DFT results

| Crystal | Space group | Case | Functional | Result |
|---|---|---|---|---|
| Hf2Ti3Ni2Os3 | P4mm | (001) surface, no spin | DFT-r2SCAN | specific surface energy 2.26 J m-2 |
| LaNi2As2 | I4/mmm | - | DFT-r2SCAN | magnetic moment 0.00 Bohr magnetons per atom |